We ran r2SCAN on Y2Pd2In(201) surface in P4/mbm, No. 127 (Pd termination above Y) and found that its E_surf is 1.12 J/m².
When BOS(01-1) surface in P1, No. 1 (2 S termination above 2 B, from the bulk band edges) is calculated with r²SCAN+rVV10, the E_vac − E_CBM is 4.42 eV.
We ran r²SCAN+U on β-NiB4O7 and found that its closest B–O contact distance is 1.44 Å and its closest Ni–O contact distance is 2.01 Å.
When a missing Te atom (v_{Te}) in ditellurium pentoxide (Te2O5) in P21, No. 4 is calculated with HSE06 (remark: further charges may be stable), the (-/2-) double acceptor level above the valence band is 2.33 eV and the (-/2-) double acceptor level below the conduction band is 0.84 eV.
When ordered Mg0.5Cd0.5SnP2(101) surface in I-4, No. 82 (half a layer of P termination above Cd, P and Sn, from the bulk band edges) is calculated with HSE06, the E_vac − E_CBM is 3.55 eV.
We ran HSE06 on a missing In atom (v_{In}) in c-indium(III) oxide (remark: v_In(+2) can rearrange into a lower defect; the host may rearrange around v_In(+2); the host may rearrange around v_In(+1)) and found that its (2+/+) double donor level above the valence band is 0.56 eV and its (2+/+) double donor level below the conduction band is 2.04 eV.
We ran r²SCAN with HSE06 band edges on substitutional Mg on the Al site (Mg_{Al}) in SrAl2GeO6 in C2/c, No. 15 and found that its (+/0) donor level above the valence band is 0.88 eV, its (+/0) donor level below the conduction band is 4.73 eV, its (0/-) acceptor level above the valence band is 1.08 eV and its (0/-) acceptor level below the conduction band is 4.54 eV.
When substitutional Mg on the Li site (Mg_{Li}) in Li8Ta2O9 in P-1, No. 2 (2i Wyckoff site with reduced coordinates (0.29, 0.63, 0.05)) is calculated with r²SCAN with HSE06 band edges (remark: further charges may be stable), the number of unpaired electrons in the +1 charge state is 0.00 and the number of unpaired electrons in the 0 charge state is 1.
We ran HSE06 on the (31-1) surface of Ca2V3O8 in C2/m (ending in 2 O over VO, from the bulk band edges) and found that its ionization potential (IP) is 6.15 eV.
We ran r²SCAN with HSE06 band edges on substitutional Ni on the Mg site (Ni_{Mg}) in magnesium metasilicate ilmenite and found that its (-/2-) double acceptor level above the valence band is 8.01 eV and its (-/2-) double acceptor level below the conduction band is 0.13 eV.
When Sr6YGa(BO3)6(11-20) surface in R-3, No. 148 (SrO termination above Sr, from the bulk band edges) is calculated with r2SCAN, the E_vac − E_CBM is -1.08 eV.
We ran HSE06 on substitutional C on the Sb site (C_{Sb}) in Cs3Al2Sb3 in P21/m, No. 11 (on the 2e position, fractional coordinates 0.32, 0.25, 0.46) and found that its (+/-) transition level above the valence band is 0.52 eV and its (+/-) transition level below the conduction band is 0.74 eV.
We ran r2SCAN on a neutral Ge vacancy in MnPdGe in P-62m (site 1a at 0 0 0, Ge-rich) and found that its defect formation energy (no ionic relaxation) is 1.18 eV and its change in total magnetic moment is 1.5 Bohr magnetons.
We ran r²SCAN with HSE06 band edges on substitutional P on the Si site (P_{Si}) in Cu2MgSiS4 in I-42m, No. 121 and found that its number of unpaired electrons in the +1 charge state is 0.00, its number of unpaired electrons in the 0 charge state is 1, its number of unpaired electrons in the -1 charge state is 0.00 and its number of unpaired electrons in the -3 charge state is 0.00.
When an O–Be defect pair (O_{N}–Be_{Ga}) in gallium(III) nitride (GaN) is calculated with HSE06, the binding energy Eb (isolated defects minus complex) for EF at the VBM is 0.51 eV, the binding energy Eb (isolated defects minus complex) for EF at midgap is 0.92 eV, the binding energy Eb (isolated defects minus complex) for EF at the CBM is 0.92 eV and the binding energy Eb (isolated defects minus complex) for neutral pair from neutral constituents is 3.71 eV.
When the (010) surface of Sr5Zr3F22 in P21212 (ending in F (out of 4 F) over SrZrF, 3 F (out of 4 F), 5 F, F, Sr3Zr, F, 5 F, 4 F, SrZrF, SrZrF, 4 F and 5 F, from the bulk band edges) is calculated with r2SCAN, the ionization potential (IP) is 9.08 eV.
When UPdGa(11-21) surface in P-62m, No. 189 (PdGa termination above U and, on the other side, 2 Pd termination above 2 U) is calculated with r2SCAN, the average surface energy of the two slab faces is 1.24 J/m² and the mean direction-averaged surface stress (tensile positive) is 1.1 N/m.
When the (110) surface of Ag2Ga2Te3S in C2 (ending in S over Ga, from the bulk band edges) is calculated with r²SCAN+rVV10, the ionization potential (IP) is 5.49 eV.
We ran r2SCAN on ZrVGe(101) surface in I4/mmm, No. 139 (V termination above Zr) and found that its work function is 3.46 eV.
When H at an interstitial site (H_{i}) in Ta2PdS6 in C2/m, No. 12 is calculated with r²SCAN+rVV10 with HSE06 band edges, the (+/0) donor level above the valence band is 0.29 eV and the (+/0) donor level below the conduction band is 0.02 eV.
When In6WO12(11-20) surface in R-3, No. 148 (In termination above O, O, In and O) is calculated with r2SCAN, the bulk CBM minus lowest unoccupied surface-state energy is 0.16 eV and the mean of the two principal surface stresses (tension positive) is 0.5 N/m.
When the (001) surface of chalcopyrite MgSiP2 in I-42d (ending in half a plane of P over MgSi) is calculated with r2SCAN, the occupied surface-state energy relative to the VBM is 0.98 eV, the bulk CBM minus lowest unoccupied surface-state energy is 0.39 eV and the mean of the two principal surface stresses (tension positive) is 1.3 N/m.
When a neutral missing Pt atom (v_{Pt}) in Pt2In3 in P-3m1, No. 164 (platinum-rich environment) is calculated with r2SCAN, the formation energy E_f is 1.54 eV.
When CrB-type ZrAl(010) surface (Zr termination above Al) is calculated with r2SCAN, the work function is 3.14 eV.